Computed values

Calculations on MoO2Cl2 adsorbed on a full inhibitor layer of butanal (bound by butanal → C4H7O* + ½ H2; 3.8 per nm²) on bare ruthenium(0001) (slab cell with a surface area of 1.57 nm²) with transition-state theory on r2SCAN+rVV10 (remark: not checked against measurements; with estimated vibrations) yield a log10 of the pre-exponential for desorption of the adsorbed molecule without reaction, in s⁻¹, at 400 °C of 17.4.
Calculations on H2 adsorbed on amorphous SiO2 with 4.1 OH per nm², carrying the product of Mo(CO)6 → Mo(CO)5* + CO (1.45 nm² cell) with transition-state theory on r2SCAN+rVV10 (remark: not checked against measurements; one patch of a glass that a learned potential made; the slab has a lower form) yield a log10 of the pre-exponential for desorption of the adsorbed molecule without reaction, in s⁻¹, at 250 °C of 11.3, a log10 of the first-order rate constant for molecular desorption in s⁻¹ at 150 °C of 11.5, a log10 of the first-order rate constant for molecular desorption in s⁻¹ at 250 °C of 11.5, a log10 of the first-order rate constant for molecular desorption in s⁻¹ at 350 °C of 11.5 and a log10 of the first-order rate constant for molecular desorption in s⁻¹ at 450 °C of 11.4.
Calculations on H2 adsorbed on Si(100)-(2×1), with one H on each dimer atom, carrying the product of Si-H* + MoCl5 → Si-MoCl4* + HCl (1.18 nm² cell) with transition-state theory on r2SCAN+rVV10 (remark: not checked against measurements) yield a log10 of the pre-exponential for desorption of the adsorbed molecule without reaction, in s⁻¹, at 250 °C of 11.7, a log10 of the first-order rate constant for molecular desorption in s⁻¹ at 150 °C of 12.4, a log10 of the first-order rate constant for molecular desorption in s⁻¹ at 250 °C of 12.3, a log10 of the first-order rate constant for molecular desorption in s⁻¹ at 350 °C of 12.2 and a log10 of the first-order rate constant for molecular desorption in s⁻¹ at 450 °C of 12.1.
Calculations on H2 adsorbed on a full inhibitor layer of acetylacetone (enol) (bound by Hacac → C5H7O2* + ½ H2; 3.3 per nm²) on bare molybdenum(110) (slab cell with a surface area of 1.54 nm²) with transition-state theory on r2SCAN+rVV10 (remark: this method missed its lab check on layers' densities and losses) yield a log10 of the pre-exponential for desorption of the adsorbed molecule without reaction, in s⁻¹, at 250 °C of 11.8, a log10 of the first-order rate constant for molecular desorption in s⁻¹ at 150 °C of 12.3, a log10 of the first-order rate constant for molecular desorption in s⁻¹ at 250 °C of 12.2, a log10 of the first-order rate constant for molecular desorption in s⁻¹ at 350 °C of 12.1 and a log10 of the first-order rate constant for molecular desorption in s⁻¹ at 450 °C of 12.1.
With transition-state theory on r2SCAN+rVV10, we obtain for Mo(CO)6 adsorbed on a full inhibitor layer of butyltrihydroxysilane (bound by Si(nBu)(OH)3 + OH* → SiC4H11O3* + H2O; 3.6 per nm²) on OH-terminated amorphous Al2O3 (7.2 OH nm⁻²) (slab cell with a surface area of 1.11 nm²) (remark: not checked against measurements; one patch of a glass that a learned potential made; the reference layer relaxed to a lower form; the slab has a lower form; with estimated vibrations) a log10 of the pre-exponential for desorption of the adsorbed molecule without reaction, in s⁻¹, at 250 °C of 16.4.
Calculations on H2 adsorbed on a full inhibitor layer of pyrrole (bound by pyrrole → C4H4N* + ½ H2; 4.0 per nm²) on bare copper(111) (slab cell with a surface area of 1.48 nm²) with transition-state theory on r2SCAN+rVV10 (remark: this method missed its lab check on layers' densities and losses) yield a log10 of the pre-exponential for desorption of the adsorbed molecule without reaction, in s⁻¹, at 250 °C of 12.0, a log10 of the first-order rate constant for molecular desorption in s⁻¹ at 150 °C of 12.3, a log10 of the first-order rate constant for molecular desorption in s⁻¹ at 250 °C of 12.3, a log10 of the first-order rate constant for molecular desorption in s⁻¹ at 350 °C of 12.2 and a log10 of the first-order rate constant for molecular desorption in s⁻¹ at 450 °C of 12.2.
Calculations on H2 adsorbed on β-Si3N4(0001) with 6.0 OH and 6.0 NH per nm², carrying the product of O-H* + MoCl5 → O-MoCl4* + HCl (slab cell with a surface area of 1.50 nm²) with transition-state theory on r2SCAN+rVV10 (remark: not checked against measurements; the precursor's own reaction is doubtful; the slab has a lower form) yield a log10 of the pre-exponential for desorption of the adsorbed molecule without reaction, in s⁻¹, at 250 °C of 11.6, a log10 of the first-order rate constant for molecular desorption in s⁻¹ at 150 °C of 12.3, a log10 of the first-order rate constant for molecular desorption in s⁻¹ at 250 °C of 12.2, a log10 of the first-order rate constant for molecular desorption in s⁻¹ at 350 °C of 12.1 and a log10 of the first-order rate constant for molecular desorption in s⁻¹ at 450 °C of 12.0.